Computed values

Crystal & Space group & System & Theory & Remark & Result \\
\hline
gas-phase dissociative ionization e⁻ + Ta(NtBu)(NEt2) → Ta(NEt2)⁺ (rearranged) + NtBu + 2 e⁻ & - & - & ωB97M-V//ωB97X-D3(BJ) & not checked against measurements; a ground state's spin is unsure & reaction threshold energy from thermochemistry at 0 K 12.27 eV \\
polar orthorhombic (Pca21) ZrO2 with Ga on 6.25% of the cation sites and Nb on 6.25% of the cation sites & - & stress-free, one quasi-random Zr28Ga2Nb2O64 cell & DFT (LDA) & not checked against measurements & polycrystalline bulk modulus in the Hill approximation 210 GPa; G$_{H}$ 102 GPa \\
(100) face of cubic TaN carrying 2.6 adsorbed chlorine atoms per nm², with no adsorbates beforehand & - & reaction Cl(g) → Cl(surface), 0.77 nm² surface cell & rev-vdW-DF2//r²SCAN+rVV10 & not checked against measurements; the starting surface has a lower form & mean ΔE$_{rxn}$ from zero up to this coverage -4.18 eV \\
Ir & Fm-3m & stretched along [111] with all other stress components relaxed to a constant 8 GPa hydrostatic pressure, stress and strain in excess of their hydrostatic values & DFT-r2SCAN & past the first instability in r2SCAN & ρv² of the slowest elastic wave at 10% elongation 89.4 GPa; ρv² of the slowest elastic wave at 15% elongation 15.0 GPa \\
free pair of neutral arsenic and bromine atoms & - & collision treated classically, repulsive wall only, lowest state found, as a function of relative translational energy & scalar-relativistic CCSD(T) & not checked against measurements & transport cross section at 100 eV 4.24 Å²; transport cross section at 300 eV 2.57 Å²; transport cross section at 1000 eV 1.41 Å² \\
Si(100)(2×1) with 0.5 ML NH$_{2}$ and 0.5 ML H paired on each dimer, with NH$_{2}$ confined to one side of the row & - & Si atom (bonded to 2 H and 2 Cl, and to N of the surface) of intact adsorbed SiH2Cl2, surface coverage 0.85 nm⁻² & r²SCAN on r²SCAN+rVV10 geometries & at best metastable, as a reacted form is lower & net Bader charge of the silicon atom in the ground state 2.76 e; Bader charge on core-ionised Si, counting the hole's positive charge 1.97 e; number of electrons gained by the adsorbate on core-hole formation from Bader analysis, which overestimates the charge transfer 0.32 \\
a-SiO$_{2}$ (4.1 OH/nm²) & - & reaction O-H* + SiMe2Cl2 → O-SiMe2Cl* + HCl (SiMe2Cl2 = dichlorodimethylsilane), 1.45 nm² periodic slab, gas held at 10 Pa & transition-state theory on ωB97M-V//r²SCAN+rVV10 & r2SCAN+rVV10 missed its lab check on sticking probabilities; one patch of a glass that a learned potential made; the adsorbed and transition states count from slightly different forms of the surface; the reference surface relaxed to a lower form; the slab has a lower form & log10(net TOF / s⁻¹) at 150 °C, without competing reactions -4.6; log10(net TOF / s⁻¹) at 250 °C, without competing reactions -3.9; log10(net TOF / s⁻¹) at 350 °C, without competing reactions -3.4; log10(net TOF / s⁻¹) at 450 °C, without competing reactions -3.1 \\
SiC & P6$_{3}$mc & 4H polytype, pure shear stress on the (10-10) plane in the [-12-10] direction & DFT-r2SCAN & - & volumetric strain at a shear strain of 21% -0.3 %; volumetric strain at a shear strain of 24.5% -0.6 %; volumetric strain at a shear strain of 28% -1.0 %; volumetric strain at a shear strain of 31.5% -1.7 %; volumetric strain at a shear strain of 35% -2.6 % \\